Simulation summary

Task: estimate the HSE06 result for KNa$_{3}$InGa$_{3}$BiSb$_{15}$ (Pm, monoclinic).
Answer: theoretical minimum vertical gap between the valence and conduction bands 0.64 eV

Q: What does r²SCAN give for AcTiO$_{3}$ (Pnma, orthorhombic) (wavelength: 633, thickness: 10)?
A: The minimum plasma energy over polarizations is 1.14 eV, the ω$_{p}$,mid/ω$_{p}$,max (principal values) is 0.50, the width of the transparency window above the lowest plasmon is 0.42 eV, the reflectivity at 633 nm is 7 %, the plasmonic figure of merit −ε′/ε″ at 633 nm is 0.00 and the CIE L* is 30.

Q: What does phonons alone in r²SCAN, at 300 K give for Mg$_{3}$Au$_{4}$Zn (P4/mmm, tetragonal)?
A: The electron λ$_{mfp}$ (300 K, r2SCAN) is 12.9 nm.

Task: estimate the r²SCAN result for BaSnTeO$_{6}$ (P312, trigonal) (temperature: 300).
Answer: lattice thermal conductivity along the c axis at 300 K (BTE, r2SCAN) 3.79 W m-1 K-1

Q: What does r²SCANh give for delafossite CuBO$_{2}$?
A: The theoretical bandgap is 2.68 eV.

Task: estimate the a fit to the RPA's screening (on r²SCAN's bands) result for RbGaTe$_{2}$ (C2/c, monoclinic).
Answer: range-separation parameter μ 1.10 Å⁻¹

Task: estimate the r²SCAN result for YZnSn (P63/mmc).
Answer: B$_{0}$ 71 GPa

Task: estimate the r²SCAN result for LaGe (Cmcm).
Answer: formation energy from the elements -0.93 eV/atom

Task: estimate the Boltzmann equation in PET-MAD, on a structure that the potential relaxed and DFT didn't result for SrLaAlGeO$_{6}$ (F$\bar{4}$3m, cubic) (temperature: 300).
Answer: MLIP-BTE ⟨κ$_{lat}$⟩ at 300 K 7.44 W m-1 K-1, largest eigenvalue of the κ$_{l}$ tensor at 300 K (MLIP + BTE) 7.44 W m-1 K-1, Boltzmann-transport lattice thermal conductivity κ$_{l}$ along the poorest-conducting direction at 300 K from a machine-learned force field 7.44 W m-1 K-1, lattice thermal conductivity anisotropy ratio κ$_{max}$/κ$_{min}$ at 300 K (BTE, machine-learned potential) 1.00, isotopically pure mean κ$_{L}$ at 300 K (MLIP, BTE) 7.46 W m-1 K-1 and avg. phonon linewidth/frequency (300 K, BTE, ML potential) 2.50 %

Q: What does r²SCAN+rVV10 give for MgHg$_{3}$Te$_{4}$ (I$\bar{4}$2m, tetragonal)?
A: The formation energy from the elements is -0.36 eV/atom.

Task: estimate the HSE06 result for Cs$_{2}$SnTe$_{3}$ (P2$_{1}$/c, monoclinic).
Answer: theoretical bandgap 1.49 eV

Task: estimate the r²SCAN+D4 result for ScSbTe2I2 (C2/m).
Answer: theoretical bandgap 1.22 eV

Task: estimate the r²SCAN result for the (100) surface of Sc$_{3}$C$_{4}$ (I4/m, tetragonal).
Answer: surface energy γ 1.80 J/m2

Q: What does r²SCAN give for BaSO$_{3}$ (R3m, rhombohedral)?
A: The max. k_t² is 20.4 %, the maximum longitudinal piezoelectric coefficient d$_{33}$ is 35.3 pC/N, the maximum longitudinal piezoelectric stress coefficient is 0.76 C/m², the max. clamped-film piezoelectric constant e31,f is 0.40 C/m², the piezoelectric voltage coefficient g$_{33}$ along the direction of its maximum is 408.4 mV m/N and the max. harvester FoM e$_{31}$,f²/ε is 1.9 GPa.

Q: What does r²SCAN give for NaThAgAs$_{2}$ (P3m1, trigonal)?
A: The formation energy from the elements is -0.88 eV/atom.

Q: What does PBEsol give for Ni2InP (Pmmn)?
A: The volumetric mass density is 7.71 g/cm³, the energy relative to competing phases is -24 meV/atom and the D(E$_{F}$) is 0.41 per eV per atom.

Task: estimate the DD-r²SCANH with spin-orbit coupling result for Na$_{2}$ZnSnSe$_{4}$ (I$\bar{4}$2m, tetragonal).
Answer: DD-r2SCANH minimum direct gap minus fundamental gap 0.16 eV

Task: estimate the r²SCAN+rVV10 result for Ta$_{3}$W$_{2}$ (I4/mmm, tetragonal).
Answer: volumetric mass density 17.89 g/cm³, energy relative to competing phases 4 meV/atom, cohesive energy of the solid 8.45 eV/atom and D(E$_{F}$) 0.85 per eV per atom

Task: estimate the r²SCAN result for ZnAs2 (Pna21).
Answer: magnetic moment per atom 0.00 μB per atom

Q: What does r²SCAN+U give for Cu$_{3}$HfTa$_{3}$O$_{11}$ (Cc, monoclinic)?
A: The theoretical bandgap is 2.09 eV.

Task: estimate the r²SCAN+rVV10 result for Ba5O4 (Immm).
Answer: B$_{0}$ 50 GPa

Task: estimate the r²SCAN result for Li15MgCu8Sn8 (F-43m).
Answer: minimum plasma energy over polarizations 6.30 eV, ω$_{p}$,mid/ω$_{p}$,max (principal values) 1, flat-surface solar absorptance 33 %, visible light transmittance of a film 10 nm thick 85 %, plasmonic figure of merit −ε′/ε″ at 633 nm 1.72 and reflectivity at 633 nm 62 %

Task: estimate the r²SCAN result for the (101) surface of PaCoGe (Pnma, orthorhombic) (spin-unpolarized).
Answer: surface energy γ 1.46 J/m2

Task: estimate the r²SCAN+DMFT at 600 K with J = 1.1 eV and a fixed double counting, paramagnetic, with an assumed rate for phonons result for Ti$_{2}$MnCo$_{3}$Sb$_{3}$ (Imm2, orthorhombic) (j: 1.1, double counting: fixed, bands: r2scan, kelvin: 600).
Answer: ρ (paramagnetic, DMFT, T = 600 K) 558 μΩ-cm and DMFT thermopower in the paramagnetic state at 600 K -43 μV/K

Task: estimate the r²SCAN result for TiTaPt$_{4}$Zn$_{2}$ (P4/mmm, tetragonal).
Answer: formation energy from the elements -0.74 eV/atom

Q: What does DD-r²SCANH with spin-orbit coupling give for GaN (R3m)?
A: The DD-r2SCANH minimum direct gap minus fundamental gap is 0.00 eV.

Q: What does HSE06, with r²SCAN's spin-orbit correction give for CsZnInAs$_{2}$ (P2$_{1}$/c, monoclinic)?
A: The theoretical photodiode E$_{g}$ is 0.63 eV.

Q: What does Boltzmann equation in PET-MAD, on a structure that the potential relaxed and DFT didn't give for Pb$_{3}$Sn$_{2}$O$_{10}$ (C2/m, monoclinic) (temperature: 300)?
A: The MLIP-BTE ⟨κ$_{lat}$⟩ at 300 K is 11.13 W m-1 K-1, the largest eigenvalue of the κ$_{l}$ tensor at 300 K (MLIP + BTE) is 18.09 W m-1 K-1, the Boltzmann-transport lattice thermal conductivity κ$_{l}$ along the poorest-conducting direction at 300 K from a machine-learned force field is 6.79 W m-1 K-1, the lattice thermal conductivity anisotropy ratio κ$_{max}$/κ$_{min}$ at 300 K (BTE, machine-learned potential) is 2.66, the isotopically pure mean κ$_{L}$ at 300 K (MLIP, BTE) is 11.25 W m-1 K-1 and the avg. phonon linewidth/frequency (300 K, BTE, ML potential) is 1.25 %.

Q: What does r²SCAN give for FeCoNiCu (Pmmm)?
A: The magnetic moment per atom is 1.39 μB per atom.

Task: estimate the r²SCAN result for Nd2Zn5Ge3 (P4mm).
Answer: volumetric mass density 7.34 g/cm³, energy relative to competing phases 30 meV/atom and D(E$_{F}$) 0.38 per eV per atom

Q: What does r²SCAN+rVV10 give for Ta$_{5}$Sb$_{2}$As (I4/mcm, tetragonal)?
A: The theoretical bandgap is 0.00 eV.

Task: estimate the LDA result for CdO$_{2}$ (Pnnm, orthorhombic).
Answer: modulus of rigidity 37 GPa and elastic modulus (E) 103 GPa